Computed values

* La1 Sc1 [P4/mmm]: r²SCAN (remark: doubtful: the cell and its end members may not have kept one structure) ΔE_mix vs. Fm-3m La and Fm-3m Sc 10.12 meV per atom